crystal & symmetry & case & theory & remark & result \\
\hline
Ge$_{2}$Mg$_{3}$ & #127 & - & PET-OMAD-S (machine-learned potential) & - & energy of formation -0.2 eV/atom \\
CaLa$_{2}$Ni$_{2}$ & #65 & (100) face, t$_{film}$ = 6.2 Å & LDA & - & density of states within about 0.2 eV of the Fermi level 1.115 states/eV per atom \\
Ti2NbCN2 & I4mm & (100) surface, 4.6 Å film & r²SCAN & - & surface energy 3.2 J/m2 \\
Mg4Hg6Te5S3Se2 & C2 & - & HSE & - & density 6.054 g/cm³; mean distance to the nearest neighbour 2.622 Å; lattice constant a 6.249 Å; lattice constant b 30.80 Å; lattice constant c 6.249 Å; β of the conventional cell 90.15 ° \\
La3NPSb & P21/m & (110) surface, 11.5 Å film & HSE & - & ionization energy 3.7 eV \\
CaLa$_{2}$O$_{6}$Ru & #14 & Ag-on-Ca substitution (AgCa), site fraction 1/4 & r²SCAN & - & calculated widest gap near the Fermi level 0.216 eV; calculated gap between filled and empty levels 0.000 eV \\
ordered Si$_{0.5}$Ge$_{0.3}$Sn$_{0.2}$ & #44 & neutral Li in an interstitial position ($\mathrm{Li_{i}}$), supercell of 30 atoms & HSE & - & calculated widest gap near the Fermi level 0.587 eV; calculated gap between filled and empty levels 0.000 eV \\
InPt$_{4}$ & #74 & (001) face, t$_{film}$ = 20.8 Å & rev-vdW-DF2 & - & density of states within about 0.2 eV of the Fermi level 0.776 states/eV per atom \\
Cu$_{2}$HgSSe$_{3}$Si & #8 & (010) face, t$_{film}$ = 8.0 Å & HISS & - & electron affinity 4.3 eV \\
anti-CdI2-type dititanium oxide & - & S-on-O substitution (SO), site fraction 1/9 & GFN1-xTB (tight binding) & - & density of states within about 0.4 eV of the Fermi level 2.863 states/eV per atom \\
KLiSO4 & P63 & N substituting for O (2-fold site), 1 in 24 & HSE03 & - & net spin moment of the cell 1 μB; largest spin moment on one atom 0.518 μB \\
SSeZr & #10 & neutral S vacancy (VS), supercell size: 24 atoms, reference: pure elements & rVV10 & - & defect formation energy 3.3 eV \\
Ag$_{3}$Al & #12 & (100) face, t$_{film}$ = 6.0 Å & r2SCAN+SOC & - & calculated band gap 0.0 eV \\
TiSn3S8 & P3m1 & As substituting for S (site 6 of 8), 1 in 24 & r2SCAN+D3(BJ)-ATM & doubtful: the moment doesn't fit the electron count, so bands are partly filled on this k-mesh & net spin moment of the cell 0.750 μB; largest spin moment on one atom 0.236 μB \\
MgScY$_{2}$ & #99 & - & HISS & - & calculated band gap 0.0 eV \\
Co$_{6}$NbTi$_{5}$ & #12 & Cu-on-Co substitution (CuCo) (next to 5 Co, 2 Nb and 6 Ti), site fraction 1/12 & r²SCAN & - & density of states within about 0.4 eV of the Fermi level 0.854 states/eV per atom \\